Computed values

orthorhombic Cs2Pt3S4 (Fmmm), at 300 K by r2SCAN+rVV10 → cutoff frequency for 50% of the phonon heat transport 49 cm⁻¹, cutoff frequency for 90% of the phonon heat transport 144 cm⁻¹
epsilon-diiron trioxide by r2SCAN+U and HSE06 → frequency ω of the strongest infrared-active mode 407 cm⁻¹, integrated molar absorption coefficient of the strongest IR band 571 km/mol, sum of IR intensities 4949 km/mol, maximum polar LO phonon wavenumber 745 cm⁻¹
monoclinic CaVSi2O6 (C2/c), at 300 K by r2SCAN+U → cutoff frequency for 50% of the phonon heat transport 91 cm⁻¹, cutoff frequency for 90% of the phonon heat transport 285 cm⁻¹
monoclinic Bi6HfO8(PO4)2 (C2) by DFT-r2SCAN → 11 component of the elastic stiffness tensor in Voigt notation 86.6 GPa, 12 component of the elastic stiffness tensor in Voigt notation 24.8 GPa, 13 component of the elastic stiffness tensor in Voigt notation 45.6 GPa, 22 component of the elastic stiffness tensor in Voigt notation 159 GPa, 23 component of the elastic stiffness tensor in Voigt notation 30.1 GPa, 33 component of the elastic stiffness tensor in Voigt notation 129 GPa
orthorhombic MgNiPt2O6 (Cmmm), at 300 K by r2SCAN+U → κ_ph 31 W m⁻¹ K⁻¹, monoisotopic lattice thermal conductivity 32 W m⁻¹ K⁻¹, lattice thermal conductivity including grain-boundary scattering (100 nm grains) 14 W m⁻¹ K⁻¹, lattice thermal diffusivity 11 mm²/s, volumetric heat capacity at constant volume 2.78 MJ/(m³ K), mode-heat-capacity-weighted average anharmonic linewidth as a percentage of frequency 1.3
hexagonal BaCa2In6O12 (P-6), free carriers (electrons) by HSE06+SOC → highest power factor normalised by the relaxation time at 300 K 2.2 ×10¹⁰ W/(m K² s), highest power factor normalised by the relaxation time at 600 K 6.0 ×10¹⁰ W/(m K² s), highest power factor normalised by the relaxation time at 900 K 11 ×10¹⁰ W/(m K² s)
tetragonal MnFeS2 (P-4m2) by r2SCAN+rVV10 → first moment of the normalized manganese partial phonon density of states 185 cm⁻¹, first moment of the normalized iron partial phonon density of states 170 cm⁻¹, first moment of the normalized sulfur partial phonon density of states 249 cm⁻¹
rhombohedral AlCrO3 (R-3) by r2SCAN+U and HSE06 → frequency ω of the strongest infrared-active mode 545 cm⁻¹, integrated molar absorption coefficient of the strongest IR band 1759 km/mol, sum of IR intensities 4211 km/mol, maximum polar LO phonon wavenumber 824 cm⁻¹